an optimally tuned hybrid with spin-orbit coupling run on TiHfMg2N4 (C2/c, No. 15) finished: calculated band gap = 1.5 eV
r²SCAN run on Pd4YLaBa2 (Pmm2, No. 25) finished: cell volume per atom = 28 Å³ per atom
HSE06 run on RhAg3S3 (R-3c, No. 167) finished: formation enthalpy = -0.3 eV/atom
the RPA on formation and cohesion (on r²SCAN's orbitals) run on TlIO7Se (P1, No. 1) finished: E_coh (RPA) = 2.86 eV/atom
r²SCAN run on MnP-type IrSi, (011) surface (remark: on (011), O next to Si, H to Ir) finished: energy barrier for H2O dissociation from the molecularly adsorbed state (r²SCAN) = 0.19 eV, transition-state energy E_TS for dissociative adsorption of H2O (r²SCAN) = -0.53 eV, r2SCAN dissociative adsorption energy of H2O (adjacent fragments) = -1.90 eV
HSE06 run on Ti3O3N2 (Cmcm) finished: calculated band gap = 2.8 eV
r²SCAN+rVV10 run on CaAuBF10 (R-3, No. 148) finished: bulk elastic modulus = 17 GPa
DD-r²SCANH with spin-orbit coupling run on Ga3AsS3 (Pc) finished: calculated band gap = 3.1 eV
HSE06 without dispersion (on r²SCAN+rVV10's structures) run on 2H-NbS2 (P63/mmc), scheme: MBD-FI, parts: layers finished: exfoliation energy (HSE06, no vdW correction) = -2.7 meV Å⁻²
HSE06+D3 run on Hg2SO3F4 (P21/c, No. 14) finished: formation enthalpy = -1.4 eV/atom
r²SCAN run on W8Nb2TiCsSi22N44 (Pm, No. 6), (010) surface finished: surface formation energy = 0.1 J/m²
HSE06 run on Ba3PtZrSe2S4 (P21/c) finished: calculated minimum direct band gap = 2.48 eV
r²SCAN run on WNi2P4 (P-6m2) finished: formation enthalpy = -0.4 eV/atom
r²SCAN, for its lowest face run on OsRe4C2 (P63/mmc, No. 194) finished: surface energy = 3.55 J/m², work function Φ = 4.88 eV
B3LYP run on TiAlBi5Si5O21 (P1, No. 1) finished: calculated minimum direct band gap = 4.43 eV, mass density = 5.84 g cm⁻³, formation energy with respect to competing phases = 57 meV/atom
HSE06 run on Cu2CdGeS4 (I-42m) finished: calculated band gap = 1.6 eV [experimental value: Cu2CdGeS4 (orthorhombic, Pmn21): band gap = 2.05 eV]